Simulation summary

We ran transition-state theory on rev-vdW-DF2//r²SCAN+rVV10 on the reaction O-VOCl2* + H2O + H2O → O-VOCl(OH)* + HCl + H2O (co-reactant's ligand exchange; following O-H* + VOCl3 → O-VOCl2* + HCl; the grafted V is bonded to one O of the surface) on hydroxylated α-cristobalite SiO2(101) with 4.9 single silanols per nm² (cell cross-section 1.63 nm² parallel to the surface) (remark: r2SCAN+rVV10 missed its lab check on barriers; the products lie above the transition state) and found that its log10(k/s⁻¹) from the adsorbed state at 100 °C is 7.1, its log10(k/s⁻¹) from the adsorbed state at 200 °C is 8.4, its log10(k/s⁻¹) from the adsorbed state at 300 °C is 9.2 and its log10(k/s⁻¹) from the adsorbed state at 400 °C is 9.8.